r2SCAN+D4 gives NbTeSe (space group Pmma) (remark: the magnetic order is undecided) a magnetization M of 0.1 μB/atom.